With r2SCAN+rVV10, we obtain for Eu4AsS3 [I4/mmm, no. 139] a saturation magnetic polarisation Js of 1.54 T and a P(EF) of 100 %.
With r2SCAN+U+rVV10, we obtain for RbTiSnCl6 [C2] a saturation magnetic polarisation Js of 0.043 T.
With DFT-r2SCAN, we obtain for Ni8RuS8 [Fm-3m] a saturation magnetic polarisation Js of 0.11 T and a P(EF) of 48 %.
Calculations on NaReBr6 [C2/m, no. 12] with r2SCAN+rVV10 yield a saturation magnetic polarisation Js of 0.10 T and a P(EF) of 100 %.
Calculations on Ba5Sr4Ca4 [Cm, no. 8] with DFT-r2SCAN yield a saturation magnetic polarisation Js of 0.013 T and a P(EF) of 4 %.
Calculations on K3NaCd2F9 [P-3m1, no. 164] with DFT-r2SCAN yield a saturation magnetic polarisation Js of 0.048 T and a P(EF) of -100 %.
With DFT-r2SCAN, we obtain for ZrFeAl [Amm2, no. 38] a saturation magnetic polarisation Js of 0.12 T and a P(EF) of 21 %.
Calculations on MnCuAu2 [P4/mmm, no. 123] with DFT-r2SCAN yield a saturation magnetic polarisation Js of 0.82 T and a P(EF) of -7 %.
With r2SCAN+rVV10, we obtain for Rb2CeU2Se6 [C2/m, no. 12] a saturation magnetic polarisation Js of 0.18 T.
With r2SCAN+U, we obtain for BaPuTiO6 [P-31c, no. 163] a saturation magnetic polarisation Js of 0.16 T.
With r2SCAN+U, we obtain for Sr2NiNbO6 [C2/m, no. 12] a saturation magnetic polarisation Js of 0.096 T and a P(EF) of 100 %.
Calculations on MgCo2In5 [P42/m, no. 84] with DFT-r2SCAN yield a saturation magnetic polarisation Js of 0.072 T and a P(EF) of 81 %.